Simulation summary

Q: What does r2SCAN with HSE06 band edges give for B incorporated on the O sublattice in sapphire (alumina)?
A: The q_max (stable charge states) is 5 e and the lowest stable charge state is -3 e.

Q: What does LAK ΔSCF on r2SCAN geometries give for a Ga atom (neighbours O at 1.82, 1.84 and 1.87 Å; H at 1.59 Å; nearest metal In at 2.87 Å; 1.59 Å from the defect) at an O vacancy holding one H (charge -1; as H on metal; the missing O was bonded to 1 In, 2 Ga and 1 Zn; nearest metals Ga at 1.8 Å, Ga at 2.1 Å, In at 2.3 Å, Zn at 2.4 Å and In at 3.7 Å) in InGaZnO₄ in the amorphous state (remark: not checked against measurements; a learned potential made the glass; metals trap two of the electrons, and in HSE06 such forms are almost never as stable as charge +1; without the cell's charged background, about 0.2 eV higher per unit of positive charge)?
A: The ΔEB(Ga 2p) with respect to the pristine-film Ga average is -0.35 eV.